Calculated properties

amorphous 2:1:1 indium-gallium-zinc oxide, In atom (with a share of the trapped electrons; neighbours O at 2.10, 2.13, 2.25 and 2.35 Å; nearest metal Ga at 2.65 Å; 1.73 Å from the defect) at an O vacancy with one H 2.6 Å away (charge -1; as H on metal; the missing O was bonded to 1 In, 1 Ga and 2 Zn; the metals nearest to the vacant site are Ga at 1.6 Å, In at 1.7 Å, Zn at 2.2 Å, Zn at 2.3 Å and Zn at 3.6 Å) / LAK ΔSCF on r²SCAN geometries (remark: not checked against measurements; a learned potential made the glass; metals trap two of the electrons, and in HSE06 such forms are almost never as stable as charge +1; without the cell's charged background, about 0.2 eV higher per unit of positive charge) / In 3d core-level binding energy shift relative to the In average in the defect-free film -0.34 eV
amorphous In-Zn oxide (In:Zn = 5:1), In atom (neighbours O at 2.07, 2.10, 2.34 and 2.52 Å; H at 1.80 Å; nearest metal In at 3.25 Å; 1.8 Å from the defect) at an O vacancy holding two H (charge 0; as two H on metals; the missing O was bonded to 2 In and 1 Zn; nearest metals Zn at 2.0 Å, In at 2.2 Å, In at 2.5 Å, Zn at 2.7 Å and In at 3.5 Å) / HSE06 ΔSCF on r²SCAN geometries (remark: not checked against measurements; a learned potential made the glass; includes a lasting rearrangement of the glass) / In 3d core-level binding energy shift relative to the In average in the defect-free film 0.12 eV
amorphous 3:1:1 indium-gallium-zinc oxide, In atom (with a share of the trapped electrons; neighbours O at 2.15, 2.18, 2.24 and 2.26 Å; nearest metal Zn at 2.68 Å; 3.42 Å from the defect) at interstitial H (charge -1; as a hydroxyl; nearest metals In at 2.3 Å, Zn at 2.3 Å, Zn at 2.6 Å, In at 2.7 Å and In at 2.8 Å) / r²SCAN ΔSCF (remark: not checked against measurements; a learned potential made the glass; it may ionize in a larger cell; metals trap two of the electrons, and in HSE06 such forms are almost never as stable as charge +1; without the cell's charged background, about 0.2 eV higher per unit of positive charge) / In 3d core-level binding energy shift relative to the In average in the defect-free film -0.45 eV
amorphous 2:2:1 indium-gallium-zinc oxide, metal with a share of the trapped electrons at interstitial H (charge -1; with two electrons trapped on metals) / LAK ΔSCF on r²SCAN geometries (remark: not checked against measurements; a learned potential made the glass; without the cell's charged background, about 0.2 eV higher per unit of positive charge; some sites may ionize in a larger cell; some sites aren't minima in HSE06; some sites include a lasting rearrangement of the glass; most sites are probably less stable than at charge +1) / average In 3d binding energy shift of the 19 In atoms coordinated by 4 O, with respect to the In average in the defect-free film -0.42 eV
amorphous 2:1:2 indium-gallium-zinc oxide, In atom (neighbours O at 2.03, 2.07, 2.08 and 2.13 Å; nearest metal In at 3.08 Å; 2.61 Å from the defect) at an O vacancy (charge +2; the missing O was bonded to 1 In and 3 Zn; nearest metals Zn at 1.9 Å, Zn at 2.4 Å, Zn at 2.4 Å, In at 2.6 Å and Zn at 3.1 Å) / r²SCAN ΔSCF (remark: not checked against measurements; a learned potential made the glass; without the cell's charged background, about 0.2 eV higher per unit of positive charge) / In 3d core-level binding energy shift relative to the In average in the defect-free film 1.03 eV
amorphous 2:3:1 indium-gallium-zinc oxide, In atom (with a share of the trapped electrons; neighbours O at 2.09, 2.16, 2.31 and 2.54 Å; nearest metal In at 2.83 Å; 4.63 Å from the defect) at interstitial H (charge -1; as a hydroxyl; nearest metals In at 2.6 Å, Ga at 2.6 Å, In at 2.7 Å, Ga at 2.8 Å and In at 2.8 Å) / HSE06 ΔSCF on r²SCAN geometries (remark: not checked against measurements; a learned potential made the glass; metals trap two of the electrons, and in HSE06 such forms are almost never as stable as charge +1; includes a lasting rearrangement of the glass; without the cell's charged background, about 0.2 eV higher per unit of positive charge) / In 3d core-level binding energy shift relative to the In average in the defect-free film -0.11 eV
amorphous In-Zn oxide (In:Zn = 2:1), In atom (with a share of the trapped electrons; neighbours O at 2.14, 2.15 and 2.22 Å; nearest metal Zn at 2.69 Å; 3.23 Å from the defect) at an O vacancy holding one H (charge -1; as H on metal; the missing O was bonded to 2 In and 2 Zn; nearest metals Zn at 2.1 Å, Zn at 2.2 Å, In at 2.5 Å, In at 2.5 Å and In at 3.2 Å) / HSE06 ΔSCF on r²SCAN geometries (remark: not checked against measurements; a learned potential made the glass; the structure isn't a minimum in HSE06; it may ionize in a larger cell; metals trap two of the electrons, and in HSE06 such forms are almost never as stable as charge +1; includes a lasting rearrangement of the glass; without the cell's charged background, about 0.2 eV higher per unit of positive charge) / In 3d core-level binding energy shift relative to the In average in the defect-free film -0.25 eV
amorphous In2O3, In atom (with a share of the trapped electrons; neighbours O at 2.03, 2.18 and 2.26 Å; nearest metal In at 2.77 Å; 2.91 Å from the defect) at interstitial H (charge -1; as a hydroxyl; nearest metals In at 2.7 Å, In at 2.8 Å, In at 2.9 Å, In at 3.2 Å and In at 3.7 Å) / r²SCAN ΔSCF (remark: not checked against measurements; a learned potential made the glass; metals trap two of the electrons, and in HSE06 such forms are almost never as stable as charge +1; without the cell's charged background, about 0.2 eV higher per unit of positive charge) / In 3d core-level binding energy shift relative to the In average in the defect-free film 0.19 eV
amorphous InGaZnO4, In atom (with a share of the trapped electrons; neighbours O at 2.08, 2.17 and 2.26 Å; nearest metal Ga at 2.64 Å; 1.57 Å from the defect) at an O vacancy with one H 2.2 Å away (charge -1; as H on metal; the missing O was bonded to 1 In, 1 Ga and 1 Zn; the metals nearest to the vacant site are In at 1.6 Å, Ga at 1.7 Å, Zn at 2.5 Å, Zn at 2.7 Å and Ga at 3.7 Å) / r²SCAN ΔSCF (remark: not checked against measurements; a learned potential made the glass; metals trap two of the electrons, and in HSE06 such forms are almost never as stable as charge +1; without the cell's charged background, about 0.2 eV higher per unit of positive charge) / In 3d core-level binding energy shift relative to the In average in the defect-free film -0.06 eV
non-crystalline In-Zn oxide of metal composition In:Zn = 1:1, In atom (with a share of the trapped electrons; neighbours O at 2.13, 2.15, 2.23 and 2.28 Å; nearest metal Zn at 2.61 Å; 4.44 Å from the defect) at interstitial H (charge -1; as a hydroxyl; nearest metals Zn at 2.3 Å, In at 2.5 Å, Zn at 2.5 Å, Zn at 2.7 Å and In at 3.0 Å) / LAK ΔSCF on r²SCAN geometries (remark: not checked against measurements; a learned potential made the glass; it may ionize in a larger cell; metals trap two of the electrons, and in HSE06 such forms are almost never as stable as charge +1; includes a lasting rearrangement of the glass; without the cell's charged background, about 0.2 eV higher per unit of positive charge) / In 3d core-level binding energy shift relative to the In average in the defect-free film -0.75 eV
amorphous SiO2 on amorphous InGaZnO4 (model 2), In atom (bonded to 5 O at 2.05 to 2.16 Å; 3.0 Å from the defect's centre; 1.3 Å into the amorphous InGaZnO4 from the interface) at an O vacancy with added H (charge +1; 0.1 Å into the amorphous SiO2 from the interface) in a stack / HSE06 ΔSCF (remark: atoms' shifts narrowly missed their lab check; one small model of the interface; includes a wider rearrangement of the stack) / indium 3d binding energy minus its average over the interior of the amorphous InGaZnO4 lacking the defect 0.59 eV
amorphous 10:1:1 indium-gallium-zinc oxide, In atom (neighbours O at 2.12, 2.13, 2.13 and 2.15 Å; H at 1.95 Å; nearest metal In at 3.33 Å; 1.95 Å from the defect) at an O vacancy holding one H (charge +1; as H on metal; the missing O was bonded to 4 In; nearest metals In at 2.1 Å, In at 2.1 Å, In at 2.5 Å, In at 2.9 Å and Zn at 3.7 Å) / HSE06 ΔSCF on r²SCAN geometries (remark: not checked against measurements; a learned potential made the glass; without the cell's charged background, about 0.2 eV higher per unit of positive charge) / In 3d core-level binding energy shift relative to the In average in the defect-free film 0.48 eV
amorphous 3:2:1 indium-gallium-zinc oxide, In atom (with a share of the trapped electrons; neighbours O at 2.19, 2.25, 2.27 and 2.27 Å; nearest metal In at 2.98 Å; 2.76 Å from the defect) at interstitial H (charge -1; as a hydroxyl; nearest metals Ga at 2.5 Å, Ga at 2.6 Å, Ga at 2.6 Å, In at 2.8 Å and In at 2.8 Å) / r²SCAN ΔSCF (remark: not checked against measurements; a learned potential made the glass; it may ionize in a larger cell; metals trap two of the electrons, and in HSE06 such forms are almost never as stable as charge +1; includes a lasting rearrangement of the glass; without the cell's charged background, about 0.2 eV higher per unit of positive charge) / In 3d core-level binding energy shift relative to the In average in the defect-free film -0.26 eV
amorphous 2:1:3 indium-gallium-zinc oxide, In atom (with a share of the trapped electrons; neighbours O at 2.14, 2.21, 2.33 and 2.36 Å; nearest metal Ga at 2.86 Å; 1.87 Å from the defect) at an O vacancy holding one H (charge -1; as H on metal; the missing O was bonded to 2 In and 1 Ga; nearest metals In at 1.9 Å, Ga at 1.9 Å, In at 2.4 Å, Zn at 2.6 Å and Zn at 3.3 Å) / HSE06 ΔSCF on r²SCAN geometries (remark: not checked against measurements; a learned potential made the glass; it may ionize in a larger cell; metals trap two of the electrons, and in HSE06 such forms are almost never as stable as charge +1; without the cell's charged background, about 0.2 eV higher per unit of positive charge) / In 3d core-level binding energy shift relative to the In average in the defect-free film -0.44 eV
non-crystalline In-Ga oxide of metal composition In:Ga = 2:1, In atom (with a share of the trapped electrons; neighbours O at 2.09, 2.15, 2.21 and 2.22 Å; nearest metal Ga at 2.62 Å; 3.38 Å from the defect) at an O vacancy holding one H (charge -1; as H on metal; the missing O was bonded to 2 In and 1 Ga; nearest metals In at 1.9 Å, In at 2.0 Å, Ga at 2.8 Å, In at 3.4 Å and In at 3.4 Å) / LAK ΔSCF on r²SCAN geometries (remark: not checked against measurements; a learned potential made the glass; it may ionize in a larger cell; metals trap two of the electrons, and in HSE06 such forms are almost never as stable as charge +1; includes a lasting rearrangement of the glass; without the cell's charged background, about 0.2 eV higher per unit of positive charge) / In 3d core-level binding energy shift relative to the In average in the defect-free film -0.74 eV
amorphous In-Ga-Zn oxide (In:Ga:Zn = 5:1:6), In atom (with a share of the trapped electrons; neighbours O at 2.05, 2.18 and 2.18 Å; nearest metal In at 2.89 Å; 1.56 Å from the defect) at an O vacancy (charge 0; the missing O was bonded to 2 In and 2 Zn; nearest metals In at 1.6 Å, In at 1.9 Å, Zn at 2.3 Å, Zn at 2.7 Å and Zn at 2.9 Å) / LAK ΔSCF on r²SCAN geometries (remark: not checked against measurements; a learned potential made the glass) / In 3d core-level binding energy shift relative to the In average in the defect-free film -0.67 eV
non-crystalline In-Ga oxide of metal composition In:Ga = 3:1, In atom (with a share of the trapped electrons; neighbours O at 2.07, 2.10, 2.11 and 2.54 Å; nearest metal Ga at 2.67 Å; 1.87 Å from the defect) at an O vacancy holding one H (charge -1; as H on metal; the missing O was bonded to 3 In and 1 Ga; nearest metals Ga at 1.7 Å, In at 1.9 Å, In at 2.4 Å, In at 2.5 Å and In at 3.6 Å) / HSE06 ΔSCF on r²SCAN geometries (remark: not checked against measurements; a learned potential made the glass; it may ionize in a larger cell; metals trap two of the electrons, and in HSE06 such forms are almost never as stable as charge +1; without the cell's charged background, about 0.2 eV higher per unit of positive charge) / In 3d core-level binding energy shift relative to the In average in the defect-free film -0.46 eV
amorphous HfO2/amorphous InGaZn4O7 heterostructure, In atom (bonded to 5 O at 2.11 to 2.20 Å; 5.0 Å from the defect's centre; 2.9 Å into the amorphous InGaZn4O7 from the interface) at an O vacancy with added 2 H (charge +4; 2.0 Å into the amorphous InGaZn4O7 from the interface) in a stack / r²SCAN ΔSCF on HSE06 geometries (remark: atoms' shifts narrowly missed their lab check; one small model of the interface; includes a wider rearrangement of the stack; the passivant doesn't stay bonded at the defect) / indium 3d binding energy minus its average over the interior of the amorphous InGaZn4O7 lacking the defect 0.83 eV
amorphous Al2O3/amorphous InGaZn4O7 heterostructure, In atom (bonded to 5 O at 2.07 to 2.25 Å; bonded to the added O; 0.6 Å into the amorphous InGaZn4O7 from the interface) at interstitial O (charge -2; 2.2 Å into the amorphous InGaZn4O7 from the interface) in a stack / PBEsol ΔSCF on HSE06 geometries (remark: atoms' shifts narrowly missed their lab check; one small model of the interface; includes a wider rearrangement of the stack) / indium 3d binding energy minus its average over the interior of the amorphous InGaZn4O7 lacking the defect -0.36 eV / initial-state contribution to the In 3d core-level shift relative to the mean line position inside defect-free amorphous InGaZn4O7 -0.52 eV / In 3d final-state shift, referenced to the mean peak position in the interior of the pristine amorphous InGaZn4O7 0.16 eV
non-crystalline In-Ga oxide of metal composition In:Ga = 1:1, In atom (neighbours O at 2.13, 2.15, 2.18 and 2.31 Å; H at 1.78 Å; nearest metal Ga at 3.18 Å; 1.78 Å from the defect) at an O vacancy holding one H (charge -1; as H on metal; the missing O was bonded to 2 In and 2 Ga; nearest metals Ga at 2.3 Å, In at 2.3 Å, Ga at 2.5 Å, In at 2.7 Å and Ga at 2.8 Å) / HSE06 ΔSCF on r²SCAN geometries (remark: not checked against measurements; a learned potential made the glass; it may ionize in a larger cell; metals trap two of the electrons, and in HSE06 such forms are almost never as stable as charge +1; without the cell's charged background, about 0.2 eV higher per unit of positive charge) / In 3d core-level binding energy shift relative to the In average in the defect-free film -0.11 eV
non-crystalline In-Ga oxide of metal composition In:Ga = 1:2, In atom (neighbours O at 2.08, 2.19, 2.19, 2.21, 2.27 and 2.47 Å; nearest metal Ga at 3.12 Å; 3.1 Å from the defect) at interstitial H (charge +1; as a hydroxyl; nearest metals Ga at 2.4 Å, In at 2.6 Å, In at 2.7 Å, In at 2.9 Å and Ga at 3.1 Å) / HSE06 ΔSCF on r²SCAN geometries (remark: not checked against measurements; a learned potential made the glass; without the cell's charged background, about 0.2 eV higher per unit of positive charge) / In 3d core-level binding energy shift relative to the In average in the defect-free film 0.24 eV
amorphous Al2O3/amorphous In3GaZn2O8 heterostructure, In atom (bonded to 5 O at 2.07 to 2.44 Å; 5.2 Å from the defect's centre; 0.6 Å into the amorphous Al2O3 from the interface) at an O vacancy with added H (charge +3; 0.9 Å into the amorphous In3GaZn2O8 from the interface) in a stack / PBEsol ΔSCF on HSE06 geometries (remark: atoms' shifts narrowly missed their lab check; one small model of the interface; includes a wider rearrangement of the stack; atoms move off their sites; the passivant doesn't stay bonded at the defect; a final state kept from drawing electrons into an empty level; includes this model's interface dipole) / indium 3d binding energy minus its average over the interior of the amorphous In3GaZn2O8 lacking the defect 1.30 eV / initial-state contribution to the In 3d core-level shift relative to the mean line position inside defect-free amorphous In3GaZn2O8 1.08 eV / In 3d final-state shift, referenced to the mean peak position in the interior of the pristine amorphous In3GaZn2O8 0.22 eV
non-crystalline In-Zn oxide of metal composition In:Zn = 1:2, In atom (neighbours O at 2.08, 2.14, 2.15 and 2.18 Å; H at 1.87 Å; nearest metal In at 3.10 Å; 1.87 Å from the defect) at an O vacancy holding two H (charge 0; as two H on metals; the missing O was bonded to 2 In and 2 Zn; nearest metals In at 2.1 Å, Zn at 2.2 Å, Zn at 2.4 Å, In at 2.8 Å and Zn at 3.0 Å) / HSE06 ΔSCF on r²SCAN geometries (remark: not checked against measurements; a learned potential made the glass; includes a lasting rearrangement of the glass) / In 3d core-level binding energy shift relative to the In average in the defect-free film 0.07 eV
amorphous 1:1:2 indium-gallium-zinc oxide, In atom (neighbours O at 2.07, 2.17, 2.40, 2.42 and 2.55 Å; H at 1.73 Å; nearest metal Zn at 3.21 Å; 1.73 Å from the defect) at an O vacancy holding two H (charge 0; as two H on metals; the missing O was bonded to 2 In and 2 Zn; nearest metals Zn at 1.8 Å, In at 2.2 Å, In at 2.4 Å, Zn at 2.6 Å and Ga at 3.3 Å) / r²SCAN ΔSCF (remark: not checked against measurements; a learned potential made the glass) / In 3d core-level binding energy shift relative to the In average in the defect-free film 0.12 eV